hybrid DFT (HSE06) predicts that trigonal Al3As5In3Sb (space group #156) (remark: doubtful: it includes the strain energy of another functional's geometry) has a formation energy of -0.4 eV/atom.

DFT (PBEsol) gives trigonal N2TeZr2 (space group #164) (+0.75% uniaxial strain along [11-20]) a density of states within about 0.2 eV of the Fermi level of 0.137 states/eV per atom, an energy relative to the unstrained cell of 0.468 meV/atom and a uniaxial stress, positive in tension of 1.258 GPa.